First-principles data

Formula	Space group	Method	Remark	Formation energy [eV per atom]	expt.
AgGa3	P4/mmm	LDA	-	0.04	-
ordered Mg0.75Hg0.25S	P-43m	LDA	-	-1.21	-
NbS2	P63/mmc	SCAN+rVV10	-	-1.23	NbS2 (phase not stated): formation enthalpy = -356 kJ/mol (298.15 K)
TaZr2W3C3	P3m1	HSE06	doubtful: it includes the strain energy of another functional's geometry	-0.39	-
MgZnSiS4	Imma	PBEsol	-	-0.80	-
Cd3SSeTe	P3m1	LDA	-	-0.50	-
BaSb2O6	P4/mmm	r2SCAN	-	-1.85	-
ScSe	P63/mmc	SevenNet-0 (machine-learned potential)	-	-1.62	-